Calculated properties

| Compound | Case | Method | Remark | Highest occupied level of the slab's upper half (relative to vacuum) [eV] | Lowest unoccupied level of the slab's upper half (relative to vacuum) [eV] |
|---|---|---|---|---|---|
| α-cristobalite SiO2(101) slab with 4.9 HF nm⁻² adsorbed on its F-covered face (initially 4.9 F nm⁻²) | 1.63 nm² cell | r²SCAN+rVV10 | a rebuilt layer, which a real surface needn't reach | -9.02 | -1.89 |
| initially bare amorphous HfO2, after adsorbing 10.0 HCl per nm² | 1.20 nm² cell | HSE06//r²SCAN+rVV10 | a rebuilt layer, which a real surface needn't reach; one patch of a glass that a learned potential made | -8.76 | -3.28 |
| rearranged OH-terminated amorphous Al2O3 after adsorption of 7.2 HCl/nm² | 1.11 nm² cell | r²SCAN+rVV10 | a rebuilt layer, which a real surface needn't reach; one patch of a glass that a learned potential made | -7.71 | -3.26 |
| AlN(10-10), with one NH2 on each top Al and one H on each top N, after replacing 4.3 NH2 per nm² by Cl | 0.93 nm² cell | HSE06//r²SCAN+rVV10 | - | -6.78 | -1.28 |
| Br-substituted hydroxylated hexagonal La2O3(0001) (rearranged OH termination, 0.8 OH replaced per nm²) | 1.20 nm² cell | HSE06//r²SCAN+rVV10 | - | -5.69 | -0.97 |
| (0001)-oriented GaN with OH (θ = 0.75) and H2O (θ = 0.25) on separate top Ga atoms, after F-for-OH substitution at an areal density of 8.6 × 10¹⁴ cm⁻² | 1.05 nm² cell | r²SCAN+rVV10 | the polar slab has an unscreened field; the starting surface has a lower form | -8.27 | -4.77 |
| β-Si3N4(10-10) with 3.0 HCl/nm² adsorbed on the bare surface | 1.32 nm² cell | HSE06//r²SCAN+rVV10 | a rebuilt layer, which a real surface needn't reach | -6.48 | -2.11 |
| Si(100)-(2×1), with one H on each dimer atom, after replacing 0.8 H per nm² by F | 1.18 nm² cell | r²SCAN+rVV10 | this method missed its lab check on level shifts | -5.40 | -3.98 |
| HCl-treated bixbyite Y2O3(111) (bare before treatment, 4.6 HCl/nm² adsorbed) | 1.94 nm² cell | HSE06//r²SCAN+rVV10 | a rebuilt layer, which a real surface needn't reach | -7.63 | -1.99 |
| 4H-SiC(0001), with one H on each top Si atom, after adsorbing 1.0 HF per nm² | 0.98 nm² cell | r²SCAN+rVV10 | a rebuilt layer, which a real surface needn't reach; on the hexagonally stacked one of this polytype's two terraces; this method missed its lab check on level shifts | -6.52 | -3.47 |
| a rearranged form of fluorinated rutile TiO2(110), with terminal F and bridging F, after adsorbing 7.0 HF per nm² | 1.15 nm² cell | r²SCAN+rVV10 | a rebuilt layer, which a real surface needn't reach; sensitive to the slab's thickness | -8.84 | -5.62 |
| a rearranged form of bare β-Ga2O3(010), after replacing 7.3 O per nm² by S | 1.37 nm² cell | HSE06//r²SCAN+rVV10 | a rebuilt layer, which a real surface needn't reach | -6.84 | -3.38 |